Simulation summary

With r2SCAN, we obtain for LaBa2KF8 [#119] a density of states effective mass for electrons of 25 m₀, a conduction-band effective DOS at 300 K of 3.2e+21 cm⁻³, a CB1–CB2 separation of 0.00 eV, an effective mass (holes) of 15 m₀, a hole density-of-states effective mass of 17 m₀ and an effective density of states at the valence band edge at 300 K of 1.7e+21 cm⁻³.